{"formula": "non-crystalline Ga-Zn oxide of metal composition Ga:Zn = 1:5", "case": "Ga atom (neighbours O at 1.82, 1.86, 1.86 and 1.91 Å; nearest metal Zn at 2.82 Å; 2.09 Å from the defect) at an O vacancy (charge +1; the missing O was bonded to 2 Ga and 1 Zn; nearest metals Ga at 1.6 Å, Zn at 1.8 Å, Ga at 2.1 Å, Zn at 3.4 Å and Zn at 3.4 Å)", "xc": "HSE06 on r²SCAN geometries", "remark": "a learned potential made the glass; this form is never the stable one in HSE06", "integrated s spin density within the atom's PAW sphere [electrons]": -0.002, "p component of the local spin magnetization in the PAW sphere [electrons]": -0.002, "d-orbital spin population in the atom's PAW sphere [electrons]": 0.001}
{"formula": "amorphous multicomponent oxide with In, Ga and Zn cations in a mole ratio of 1:1:2", "case": "O atom (neighbours Ga at 1.87 Å (which has 4 O), Zn at 1.93 Å (4 O), In at 2.06 Å (3 O); 3.46 Å from the defect) at an O vacancy (charge +1; the missing O was bonded to 1 In, 1 Ga and 2 Zn; nearest metals In at 1.8 Å, Zn at 2.4 Å, Zn at 2.4 Å, Ga at 2.7 Å and Zn at 3.4 Å)", "xc": "r2SCAN", "remark": "a learned potential made the glass; this form is never the stable one in HSE06", "integrated s spin density within the atom's PAW sphere [electrons]": 0.004, "p component of the local spin magnetization in the PAW sphere [electrons]": 0.060}
{"formula": "amorphous In-Ga-Zn oxide (In:Ga:Zn = 1:3:6)", "case": "Ga atom (neighbours O at 1.84, 1.86 and 1.86 Å; nearest metal Ga at 2.61 Å; 3.25 Å from the defect) with the most spin in its sphere at an O vacancy holding one H (charge 0; as H on metal; the missing O was bonded to 1 Ga and 3 Zn; nearest metals Zn at 1.5 Å, Ga at 2.1 Å, Zn at 2.6 Å, Zn at 3.1 Å and Ga at 3.2 Å)", "xc": "LAK on r²SCAN geometries", "remark": "a learned potential made the glass; this form is never the stable one in HSE06", "integrated s spin density within the atom's PAW sphere [electrons]": 0.056, "p component of the local spin magnetization in the PAW sphere [electrons]": 0.095, "d-orbital spin population in the atom's PAW sphere [electrons]": 0.014}
{"formula": "a-InGaZnO₄ model prepared by cooling at 270 K/ps", "case": "In atom (neighbours O at 2.16, 2.23, 2.25, 2.32 and 2.34 Å; nearest metal Ga at 2.97 Å; 2.08 Å from the defect) with the most spin in its sphere at an O vacancy (charge +1; the missing O was bonded to 3 In and 1 Ga; nearest metals In at 2.1 Å, In at 2.3 Å, Ga at 2.7 Å, In at 2.8 Å and In at 3.6 Å)", "xc": "r2SCAN", "remark": "a learned potential made the glass; it may ionize in a larger cell; this form is never the stable one in HSE06", "integrated s spin density within the atom's PAW sphere [electrons]": 0.164, "p component of the local spin magnetization in the PAW sphere [electrons]": 0.074, "d-orbital spin population in the atom's PAW sphere [electrons]": 0.000}
{"formula": "amorphous multicomponent oxide with In, Ga and Zn cations in a mole ratio of 2:1:2", "case": "H atom (neighbours Zn at 1.79 Å (which has 3 O), In at 1.96 Å (4 O), In at 2.42 Å (5 O); nearest O at 2.84 and 2.85 Å) at an O vacancy holding two H (charge +1; as two H on metals; the missing O was bonded to 3 In and 1 Zn; nearest metals In at 2.0 Å, Zn at 2.1 Å, In at 2.3 Å, In at 2.5 Å and Zn at 3.6 Å)", "xc": "r2SCAN", "remark": "a learned potential made the glass; the structure isn't a minimum in HSE06; this form is never the stable one in HSE06", "integrated s spin density within the atom's PAW sphere [electrons]": 0.022}
{"formula": "non-crystalline In-Zn oxide of metal composition In:Zn = 1:1", "case": "O atom (neighbours Zn at 1.97 Å (which has 4 O), In at 2.15 Å (5 O), In at 2.22 Å (6 O), In at 2.28 Å (5 O); 5.39 Å from the defect) at an O vacancy holding one H (charge 0; as H on metal; the missing O was bonded to 2 In and 2 Zn; nearest metals In at 2.0 Å, Zn at 2.1 Å, In at 2.2 Å, Zn at 2.3 Å and Zn at 3.0 Å)", "xc": "r2SCAN", "remark": "a learned potential made the glass; it may ionize in a larger cell; this form is never the stable one in HSE06", "integrated s spin density within the atom's PAW sphere [electrons]": 0.006, "p component of the local spin magnetization in the PAW sphere [electrons]": 0.062}
{"formula": "amorphous Ga-Zn oxide (Ga:Zn = 1:2)", "case": "O atom (neighbours Ga at 1.84 Å (which has 3 O), Zn at 1.88 Å (4 O), Zn at 1.88 Å (4 O); 3.22 Å from the defect) at an O vacancy holding one H (charge 0; as H on metal; the missing O was bonded to 3 Ga; nearest metals Ga at 1.7 Å, Ga at 1.9 Å, Ga at 2.1 Å, Zn at 2.6 Å and Zn at 3.4 Å)", "xc": "HSE06 on r²SCAN geometries", "remark": "a learned potential made the glass; it may ionize in a larger cell; this form is never the stable one in HSE06", "integrated s spin density within the atom's PAW sphere [electrons]": 0.006, "p component of the local spin magnetization in the PAW sphere [electrons]": 0.054}
{"formula": "non-crystalline In-Zn oxide of metal composition In:Zn = 1:3", "case": "Zn atom (neighbours O at 1.96, 1.99 and 2.05 Å; H at 1.65 Å; nearest metal Zn at 3.02 Å; 1.65 Å from the defect) at an O vacancy holding one H (charge 0; as H on metal; the missing O was bonded to 2 In and 2 Zn; nearest metals Zn at 2.0 Å, In at 2.1 Å, In at 2.4 Å, Zn at 3.0 Å and Zn at 3.1 Å)", "xc": "r2SCAN", "remark": "a learned potential made the glass; this form is never the stable one in HSE06", "integrated s spin density within the atom's PAW sphere [electrons]": 0.012, "p component of the local spin magnetization in the PAW sphere [electrons]": 0.016, "d-orbital spin population in the atom's PAW sphere [electrons]": 0.007}
{"formula": "non-crystalline In-Zn oxide of metal composition In:Zn = 2:1", "case": "O atom (neighbours In at 2.19 Å (which has 6 O), Zn at 2.21 Å (4 O), In at 2.24 Å (5 O), In at 2.27 Å (6 O), In at 2.41 Å (4 O); 2.98 Å from the defect) at an O vacancy (charge +1; the missing O was bonded to 3 In and 1 Zn; nearest metals In at 1.8 Å, In at 2.2 Å, Zn at 2.2 Å, In at 2.8 Å and In at 3.6 Å)", "xc": "HSE06 on r²SCAN geometries", "remark": "a learned potential made the glass; it may ionize in a larger cell; this form is never the stable one in HSE06", "integrated s spin density within the atom's PAW sphere [electrons]": 0.009, "p component of the local spin magnetization in the PAW sphere [electrons]": 0.057}
{"formula": "amorphous multicomponent oxide with In, Ga and Zn cations in a mole ratio of 1:4:1", "case": "Ga atom (neighbours O at 1.78, 1.81 and 1.87 Å; nearest metal Ga at 2.90 Å; 1.55 Å from the defect) at an O vacancy (charge +1; the missing O was bonded to 1 In and 2 Ga; nearest metals Ga at 1.5 Å, Ga at 1.8 Å, In at 2.2 Å, Ga at 3.4 Å and In at 3.4 Å)", "xc": "r2SCAN", "remark": "a learned potential made the glass; this form is never the stable one in HSE06", "integrated s spin density within the atom's PAW sphere [electrons]": 0.042, "p component of the local spin magnetization in the PAW sphere [electrons]": 0.073, "d-orbital spin population in the atom's PAW sphere [electrons]": 0.019}
{"formula": "non-crystalline Ga-Zn oxide of metal composition Ga:Zn = 2:1", "case": "O atom (neighbours Ga at 1.90 Å (which has 4 O), Ga at 1.90 Å (4 O), Ga at 1.95 Å (3 O); 2.99 Å from the defect) at an O vacancy (charge +1; the missing O was bonded to 2 Ga and 1 Zn; nearest metals Ga at 1.5 Å, Zn at 2.3 Å, Ga at 2.4 Å, Ga at 3.0 Å and Ga at 3.1 Å)", "xc": "HSE06 on r²SCAN geometries", "remark": "a learned potential made the glass; this form is never the stable one in HSE06", "integrated s spin density within the atom's PAW sphere [electrons]": 0.009, "p component of the local spin magnetization in the PAW sphere [electrons]": 0.049}
{"formula": "non-crystalline In-Ga oxide of metal composition In:Ga = 2:1", "case": "In atom (neighbours O at 2.11, 2.15, 2.18, 2.20 and 2.21 Å; nearest metal In at 3.13 Å; 2.14 Å from the defect) at an O vacancy (charge +1; the missing O was bonded to 3 In and 1 Ga; nearest metals In at 1.9 Å, In at 2.1 Å, Ga at 2.2 Å, In at 2.7 Å and Ga at 3.3 Å)", "xc": "HSE06 on r²SCAN geometries", "remark": "a learned potential made the glass; this form is never the stable one in HSE06", "integrated s spin density within the atom's PAW sphere [electrons]": 0.032, "p component of the local spin magnetization in the PAW sphere [electrons]": 0.031, "d-orbital spin population in the atom's PAW sphere [electrons]": 0.014}
{"formula": "Ga₂O₃ in the amorphous state", "case": "Ga atom (neighbours O at 1.77, 1.82, 1.87 and 1.88 Å; nearest metal Ga at 2.80 Å; 5.43 Å from the defect) at an O vacancy holding one H (charge 0; as H on metal; the missing O was bonded to 3 Ga; nearest metals Ga at 1.7 Å, Ga at 1.8 Å, Ga at 2.4 Å, Ga at 3.0 Å and Ga at 3.2 Å)", "xc": "HSE06 on r²SCAN geometries", "remark": "a learned potential made the glass; this form is never the stable one in HSE06", "integrated s spin density within the atom's PAW sphere [electrons]": 0.001, "p component of the local spin magnetization in the PAW sphere [electrons]": 0.002, "d-orbital spin population in the atom's PAW sphere [electrons]": 0.001}
{"formula": "amorphous In-Ga-Zn oxide (In:Ga:Zn = 2:1:1)", "case": "Zn atom (neighbours O at 1.94, 1.95, 2.05 and 2.27 Å; H at 1.67 Å; nearest metal In at 2.99 Å; 1.67 Å from the defect) at an O vacancy holding two H (charge +1; as two H on metals; the missing O was bonded to 1 In, 1 Ga and 2 Zn; nearest metals In at 1.8 Å, Zn at 2.2 Å, Zn at 2.2 Å, Ga at 2.3 Å and Zn at 3.5 Å)", "xc": "LAK on r²SCAN geometries", "remark": "a learned potential made the glass; the structure isn't a minimum in HSE06; this form is never the stable one in HSE06", "integrated s spin density within the atom's PAW sphere [electrons]": -0.013, "p component of the local spin magnetization in the PAW sphere [electrons]": 0.008, "d-orbital spin population in the atom's PAW sphere [electrons]": 0.080}
{"formula": "amorphous multicomponent oxide with In, Ga and Zn cations in a mole ratio of 3:2:1", "case": "In atom (neighbours O at 2.14, 2.14, 2.19, 2.19, 2.25 and 2.29 Å; nearest metal Ga at 3.20 Å; 4.66 Å from the defect) at an O vacancy (charge +1; the missing O was bonded to 1 In and 2 Ga; nearest metals Ga at 1.8 Å, Ga at 2.1 Å, In at 2.6 Å, Ga at 3.3 Å and Zn at 3.6 Å)", "xc": "r2SCAN", "remark": "a learned potential made the glass; it may ionize in a larger cell; this form is never the stable one in HSE06", "integrated s spin density within the atom's PAW sphere [electrons]": 0.004, "p component of the local spin magnetization in the PAW sphere [electrons]": 0.001, "d-orbital spin population in the atom's PAW sphere [electrons]": 0.000}
{"formula": "non-crystalline Ga-Zn oxide of metal composition Ga:Zn = 1:1", "case": "O atom (neighbours Ga at 1.88 Å (which has 4 O), Ga at 1.91 Å (4 O), Ga at 1.92 Å (4 O); 2.91 Å from the defect) at an O vacancy (charge +1; the missing O was bonded to 1 Ga and 2 Zn; nearest metals Ga at 1.6 Å, Zn at 1.6 Å, Zn at 2.5 Å, Ga at 3.3 Å and Ga at 3.3 Å)", "xc": "r2SCAN", "remark": "a learned potential made the glass; this form is never the stable one in HSE06", "integrated s spin density within the atom's PAW sphere [electrons]": 0.010, "p component of the local spin magnetization in the PAW sphere [electrons]": 0.063}
{"formula": "amorphous multicomponent oxide with In, Ga and Zn cations in a mole ratio of 3:1:1", "case": "O atom (neighbours In at 2.07 Å (which has 4 O), In at 2.22 Å (5 O), In at 2.25 Å (6 O), In at 2.35 Å (6 O); 2.72 Å from the defect) at an O vacancy (charge +1; the missing O was bonded to 3 In; nearest metals In at 2.1 Å, In at 2.1 Å, In at 2.1 Å, Ga at 3.5 Å and In at 3.8 Å)", "xc": "HSE06 on r²SCAN geometries", "remark": "a learned potential made the glass; this form is never the stable one in HSE06", "integrated s spin density within the atom's PAW sphere [electrons]": 0.008, "p component of the local spin magnetization in the PAW sphere [electrons]": 0.076}
{"formula": "amorphous multicomponent oxide with In, Ga and Zn cations in a mole ratio of 2:1:3", "case": "In atom (neighbours O at 2.11, 2.17, 2.18, 2.19, 2.21 and 2.23 Å; nearest metal Zn at 2.88 Å; 3.48 Å from the defect) at an O vacancy holding one H (charge 0; as H on metal; the missing O was bonded to 2 In and 2 Zn; nearest metals Zn at 1.9 Å, In at 2.0 Å, Zn at 2.0 Å, In at 2.5 Å and In at 3.5 Å)", "xc": "HSE06 on r²SCAN geometries", "remark": "a learned potential made the glass; it may ionize in a larger cell; this form is never the stable one in HSE06", "integrated s spin density within the atom's PAW sphere [electrons]": 0.002, "p component of the local spin magnetization in the PAW sphere [electrons]": 0.000, "d-orbital spin population in the atom's PAW sphere [electrons]": 0.000}
{"formula": "amorphous In-Ga-Zn oxide (In:Ga:Zn = 1:1:4)", "case": "Zn atom (neighbours O at 1.95, 1.97, 2.10, 2.11 and 2.48 Å; nearest metal Zn at 2.85 Å; 4.31 Å from the defect) at interstitial H (charge 0; as H on metal; nearest metals Zn at 1.7 Å, In at 2.0 Å, Zn at 2.7 Å, In at 2.8 Å and Zn at 3.2 Å)", "xc": "LAK on r²SCAN geometries", "remark": "a learned potential made the glass; the structure isn't a minimum in HSE06; this form is never the stable one in HSE06", "integrated s spin density within the atom's PAW sphere [electrons]": -0.003, "p component of the local spin magnetization in the PAW sphere [electrons]": -0.002, "d-orbital spin population in the atom's PAW sphere [electrons]": 0.023}
{"formula": "non-crystalline In-Zn oxide of metal composition In:Zn = 5:1", "case": "In atom (neighbours O at 2.05, 2.14, 2.20, 2.26 and 2.32 Å; nearest metal In at 3.29 Å; 3.48 Å from the defect) at an O vacancy (charge +1; the missing O was bonded to 3 In; nearest metals In at 2.3 Å, In at 2.4 Å, In at 2.8 Å, In at 3.0 Å and In at 3.2 Å)", "xc": "HSE06 on r²SCAN geometries", "remark": "a learned potential made the glass; it may ionize in a larger cell; this form is never the stable one in HSE06", "integrated s spin density within the atom's PAW sphere [electrons]": 0.006, "p component of the local spin magnetization in the PAW sphere [electrons]": 0.000, "d-orbital spin population in the atom's PAW sphere [electrons]": 0.000}
{"formula": "non-crystalline In-Ga oxide of metal composition In:Ga = 1:1", "case": "In atom (neighbours O at 2.01, 2.06, 2.09, 2.27 and 2.54 Å; nearest metal Ga at 3.30 Å; 3.92 Å from the defect) at an O vacancy holding one H (charge 0; as H on metal; the missing O was bonded to 1 In and 2 Ga; nearest metals In at 1.6 Å, Ga at 2.0 Å, Ga at 2.7 Å, Ga at 3.5 Å and In at 3.7 Å)", "xc": "r2SCAN", "remark": "a learned potential made the glass; this form is never the stable one in HSE06", "integrated s spin density within the atom's PAW sphere [electrons]": 0.002, "p component of the local spin magnetization in the PAW sphere [electrons]": 0.001, "d-orbital spin population in the atom's PAW sphere [electrons]": 0.001}
{"formula": "amorphous multicomponent oxide with In, Ga and Zn cations in a mole ratio of 4:1:1", "case": "O atom (neighbours In at 2.13 Å (which has 5 O), In at 2.22 Å (5 O), In at 2.29 Å (5 O), In at 2.32 Å (5 O); 2.49 Å from the defect) at an O vacancy (charge +1; the missing O was bonded to 2 In and 1 Ga; nearest metals In at 1.9 Å, In at 2.0 Å, Ga at 2.8 Å, In at 3.2 Å and In at 4.0 Å)", "xc": "LAK on r²SCAN geometries", "remark": "a learned potential made the glass; it may ionize in a larger cell; this form is never the stable one in HSE06", "integrated s spin density within the atom's PAW sphere [electrons]": 0.007, "p component of the local spin magnetization in the PAW sphere [electrons]": 0.038}
{"formula": "non-crystalline In-Zn oxide of metal composition In:Zn = 1:5", "case": "In atom (neighbours O at 2.09, 2.09, 2.10, 2.19 and 2.51 Å; nearest metal Zn at 3.16 Å; 4.92 Å from the defect) at an O vacancy (charge +1; the missing O was bonded to 2 In and 2 Zn; nearest metals In at 2.0 Å, Zn at 2.1 Å, In at 2.5 Å, Zn at 2.6 Å and Zn at 3.4 Å)", "xc": "HSE06 on r²SCAN geometries", "remark": "a learned potential made the glass; it may ionize in a larger cell; this form is never the stable one in HSE06", "integrated s spin density within the atom's PAW sphere [electrons]": 0.003, "p component of the local spin magnetization in the PAW sphere [electrons]": 0.001, "d-orbital spin population in the atom's PAW sphere [electrons]": 0.000}
{"formula": "amorphous In-Ga-Zn oxide (In:Ga:Zn = 4:2:3)", "case": "In atom (neighbours O at 2.02, 2.14, 2.16, 2.20 and 2.24 Å; nearest metal Zn at 2.99 Å; 2.41 Å from the defect) at an O vacancy (charge +1; the missing O was bonded to 4 In; nearest metals In at 2.2 Å, In at 2.3 Å, In at 2.4 Å, In at 2.5 Å and In at 3.2 Å)", "xc": "HSE06 on r²SCAN geometries", "remark": "a learned potential made the glass; it may ionize in a larger cell; this form is never the stable one in HSE06", "integrated s spin density within the atom's PAW sphere [electrons]": 0.022, "p component of the local spin magnetization in the PAW sphere [electrons]": 0.013, "d-orbital spin population in the atom's PAW sphere [electrons]": 0.004}